| Compound | System | Theory | Remark | net Nb loading per cycle at T = 100 °C [atoms/nm²] | net Si loading per cycle at T = 100 °C [atoms/nm²] |
|---|---|---|---|---|---|
| NbSi₂ film grown by thermal ALD from sequential NbCl₅ and SiH₂I₂ exposures, in that order, on Si-terminated NbSi₂(101̄2) | doses: 10 Pa for 2 s then 100 Pa for 10 s, with 5 s purges | a mean-field microkinetic model on RPBE//rev-vdW-DF2 (worse than guessing on published processes) | this model missed its lab check; some by-products' volatility is assumed; saturation is unsure, as dense layers rebuild the surface; no growth of NbSi2; that may be false, as this functional puts deposition too far uphill | 0.00 | 0.00 |